Q: What does PET-MAD-S 1.6 (machine-learned potential) give for CGe₂Si₂Sn [Cm]?
A: The volume per atom is 18.7 Å^3/atom.

Q: What does DFT (r2SCAN) give for AlCMn₃ [Pm3̄m]?
A: The near-Fermi-level density of states (DOS, window half-width ≈ 0.2 eV) is 0.540 states/eV per atom, the spin polarization P close to the Fermi level is -35.81 % and the maximum spin magnetic moment on a single atom is 3.229 Bohr magnetons.
As measured, it has an ordered moment of 1.25 μB (perovskite type, for Mn).

Task: estimate the DFT-PBEsol result for CGe₇Pb₂Si₆ [P3m1] (1 GPa).
Answer: volumetric strain -1.369 %

Q: What does DFT (LDA) give for zirconium diselenide [P3̄m1]?
A: The Hill shear modulus is 26.27 GPa, the polycrystalline Young's modulus (Hill) is 63.62 GPa, the elastic stiffness constant C11 is 117.8 GPa, the elastic stiffness constant C12 is 23.85 GPa, the elastic stiffness constant C13 is 9.54 GPa and the elastic stiffness constant C33 is 46.27 GPa.

Q: What does HSE06@PBE give for gallium dichloride [Pnna] ((001) in-plane biaxial strain of +3%)?
A: The calculated VBM–CBM gap is 4.78 eV.

Q: What does vdW-DF give for InAl3O6 [Cm]?
A: The calculated VBM–CBM gap is 2.68 eV.

Task: estimate the revPBE result for Co₂Si₆Zr [P3̄m1].
Answer: volume per atom 14.9 Å^3/atom

Task: estimate the DFT-PBE result for GeO₈Si₂Sn [P2/m].
Answer: electron effective mass 0.28 mₑ

Task: estimate the DFT-PBE result for Ni₃Ru₃TiW [Pmm2].
Answer: length of lattice vector a 3.693 angstrom, lattice parameter b 3.757 angstrom, unit-cell parameter c 7.583 angstrom, crystal density 11.22 g/cm³ and average nearest-neighbor distance ⟨d_NN⟩ 2.618 angstrom

Q: What does PBE+D3(BJ) give for PtSe₄Sn [P3̄m1]?
A: The length of lattice vector a is 3.812 angstrom, the unit-cell parameter c is 10.74 angstrom, the crystal density is 7.733 g/cm³ and the average nearest-neighbor distance ⟨d_NN⟩ is 2.631 angstrom.

Q: What does DFT-PBEsol give for a sheet of Mo3S5Te (+1% biaxial strain in its plane)?
A: The electron effective mass is 0.46 mₑ.

Task: estimate the MACE-MPA-0 (machine-learned potential) result for TaNb2CN2 [Imm2].
Answer: volume per atom 11.3 Å^3/atom

Task: estimate the MACE-MPA-0 (machine-learned potential) result for CdGa₄MgO₈ [F4̄3m] (uniaxial [110] strain of +2%).
Answer: energy difference ΔE with respect to the unstrained lattice 2.332 meV/atom and σ (uniaxial, tension positive) 3.270 GPa

Q: What does HSE03 give for CaO₆SrTi₂ [Cmmm] (+2% biaxial strain parallel to (001), zero out-of-plane strain)?
A: The calculated min. direct gap is 3.275 eV.

Task: estimate the DFT (r2SCAN) result for NiSi₂Zr [Pmn2₁] ((001) in-plane biaxial strain of -0.8%).
Answer: near-Fermi-level density of states (DOS, window half-width ≈ 0.2 eV) 0.272 states/eV per atom

Task: estimate the PET-OMat-S (machine-learned potential) result for In4P2AsSb [Amm2].
Answer: volume per atom 29.7 Å^3/atom